Computed values

Within HSE06 on r2SCAN geometries, an H atom (neighbours Zn at 1.72 Å (which has 4 O), Ga at 1.74 Å (4 O); nearest O at 2.67 and 2.70 Å) at an O vacancy holding one H (charge -1; as H on metal; the missing O was bonded to 2 Ga and 1 Zn; nearest metals Ga at 1.9 Å, Zn at 2.1 Å, Ga at 2.7 Å, Ga at 3.1 Å and Zn at 3.4 Å) in amorphous form of InGaZnO<sub>4</sub> (remark: such values missed their lab check, which had only other elements; a learned potential made the glass; it may ionize in a larger cell; metals trap two of the electrons, and in HSE06 such forms are almost never as stable as charge +1) is found to have a ²H quadrupole coupling C_Q (eQV_zz/h) of 0.082 MHz and a η<sub>Q</sub> of 0.04.